{"formula": "2H-MoTe2", "sg": "P63/mmc", "case": "interstitial Mn", "xc": "hybrid DFT (HSE06)", "nearest-neighbour Mn–Te distance, charge state +1 [Å]": 2.75, "nearest-neighbour Mn–Mo distance, charge state 0 [Å]": 2.38, "nearest-neighbour Mn–Mo distance, charge state -1 [Å]": 2.40}